Simulation summary

Ca₄P₆N₁₂S in I4̄3m, #217 | r²SCAN (remark: signs depend on the cell's orientation) | piezoelectric stress coefficient (e14): 1.05 C/m²
WScN₃ in R3c, #161 | r²SCAN | vibrational free energy (50 K): 73 meV/atom | vibrational free energy (100 K): 72 meV/atom | vibrational free energy (200 K): 64 meV/atom | vibrational free energy (298 K): 49 meV/atom | vibrational free energy (600 K): -32 meV/atom | vibrational free energy (1000 K): -194 meV/atom